Crystal, Symmetry, Functional, Result
ThAu2P2, P-3m1, r2SCAN shifted to the HSE06 gap, no(589 nm) 5.08; refractive index nc at 589 nm 5.47
INi₂Pr₂, Cmcm, r2SCAN+rVV10, average Bader charge of Pr 1.38 e; average Bader charge of Ni -0.96 e; average Bader charge of I -0.84 e
Ba₅Br₂Ge₂, Cmce, r2SCAN+rVV10, Br 4p orbital occupancy per atom 5.8; centroid of the occupied Br 4p PDOS (E_VBM = 0) -5.35 eV
F₈GaTl₅, F4̄3m, r2SCAN shifted to the HSE06 gap, direct-transition absorption onset at α = 10 × 10⁴ cm⁻¹ 4.76 eV; direct absorption coefficient at 589 nm 0.00 per μm; ideal PCE at 0.5 μm absorber thickness (direct transitions only) 0.0 %